Q: What does DFT (r2SCAN) give for ScPd6Ge (Amm2)?
A: The scandium electric field gradient (V_zz) is 1.32 ×10²¹ V/m², the electric field gradient asymmetry η at the scandium nucleus is 0.33, the magnitude of e²qQ/h at the Sc site is 7.00 MHz, the highest-frequency Sc NQR line is 1.48 MHz, the germanium electric field gradient (V_zz) is 4.05 ×10²¹ V/m² and the electric field gradient asymmetry η at the germanium nucleus is 0.58.

Task: estimate the r2SCAN shifted to the HSE06 gap result for RhAs2O6 (C2/m).
Answer: index of refraction at 25° to the a-axis for a wavelength of 589 nm 2.19, refractive index at 589 nm for light polarized along b 2.31 and RI at 589 nm (30° from the c axis) 2.33

Task: estimate the DFT (r2SCAN) result for LaIrGa2 (P21/m).
Answer: lightness (L*) 79, CIELAB red-green coordinate a* -2, b* coordinate in CIELAB colour space 6 and chroma (C*_ab) 6

Task: estimate the DFT (r2SCAN) result for Ni2MnAl (I4/mmm).
Answer: reflectance (λ = 450 nm) 44 %, reflectance (λ = 550 nm) 45 %, reflectance (λ = 633 nm) 46 % and reflectance (λ = 650 nm) 47 %

Q: What does hybrid DFT (HSE06) give for Ca4P2Se (Fd-3m)?
A: The calculated E_gap is 2.00 eV.

Task: estimate the DFT (r2SCAN) result for ScNiZn3 (Pm-3m).
Answer: ħω_p 3.03 eV, √⟨v_F²⟩ 3.26 ×10⁵ m/s and product of electrical resistivity ρ and carrier mean free path λ 19.1 ×10⁻¹⁶ Ω m²

Q: What does DFT (r2SCAN) give for ErTl (Pm-3m)?
A: The C11 is 74.2 GPa, the C12 is 58.6 GPa and the C44 is 34.5 GPa.

Q: What does DFT (r2SCAN) give for PaPd6Tl (P4/mmm)?
A: The lightness (L*) is 80, the CIELAB red-green coordinate a* is -1, the b* coordinate in CIELAB colour space is 1 and the chroma (C*_ab) is 1.